First-principles data

Task: estimate the r2SCAN meta-GGA result for MgRu2Al2 in P4/mbm, #127.
Answer: minimum ruthenium–aluminum bond distance d_min 2.53 Å and minimum magnesium–aluminum bond distance d_min 2.70 Å

Q: What does r²SCAN+U+rVV10 give for V3O7 in Pmmn?
A: The minimum vanadium–oxygen bond distance d_min is 1.58 Å.

Q: What does r2SCAN meta-GGA give for NiRhCu6 in P4/mmm, #123?
A: The Cu–Cu nearest-neighbor distance is 2.50 Å, the minimum nickel–copper bond distance d_min is 2.50 Å and the minimum rhodium–copper bond distance d_min is 2.55 Å.

Task: estimate the r²SCAN+rVV10 result for C12H22Br2 in C2/c, #15.
Answer: minimum carbon–hydrogen bond distance d_min 1.08 Å, C–C nearest-neighbor distance 1.37 Å and minimum carbon–bromine bond distance d_min 2.02 Å

Task: estimate the r2SCAN meta-GGA result for PdAuZnIn in F-43m, #216.
Answer: minimum gold–zinc bond distance d_min 2.79 Å, minimum palladium–indium bond distance d_min 2.79 Å and minimum palladium–zinc bond distance d_min 2.79 Å

Q: What does r2SCAN meta-GGA give for Y2Cu2Ga3 in Cmcm, #63?
A: The Ga–Ga nearest-neighbor distance is 2.45 Å, the minimum copper–gallium bond distance d_min is 2.48 Å and the minimum yttrium–gallium bond distance d_min is 2.97 Å.

Task: estimate the r2SCAN meta-GGA result for Y6C3Te in P21/m, #11.
Answer: minimum yttrium–carbon bond distance d_min 2.41 Å and minimum yttrium–tellurium bond distance d_min 3.03 Å

Q: What does r2SCAN meta-GGA give for Au3BiSb in P-1, #2?
A: The minimum gold–antimony bond distance d_min is 2.82 Å, the Au–Au nearest-neighbor distance is 2.84 Å and the minimum gold–bismuth bond distance d_min is 2.87 Å.

Task: estimate the r2SCAN meta-GGA result for Ir2FeSi in P4/mmm.
Answer: minimum iridium–silicon bond distance d_min 2.47 Å and minimum iridium–iron bond distance d_min 2.73 Å

Q: What does r²SCAN+rVV10 give for C10H16O5 in P-1?
A: The minimum hydrogen–oxygen bond distance d_min is 1.01 Å, the minimum carbon–hydrogen bond distance d_min is 1.09 Å and the minimum carbon–oxygen bond distance d_min is 1.23 Å.

Task: estimate the r²SCAN+U result for Ba2NpRuO6 in Fm-3m.
Answer: minimum ruthenium–oxygen bond distance d_min 2.00 Å, minimum neptunium–oxygen bond distance d_min 2.20 Å and minimum barium–oxygen bond distance d_min 2.97 Å

Task: estimate the r2SCAN meta-GGA result for CsRbSiO3 in C2/m.
Answer: minimum silicon–oxygen bond distance d_min 1.59 Å, minimum rubidium–oxygen bond distance d_min 2.87 Å and minimum cesium–oxygen bond distance d_min 2.98 Å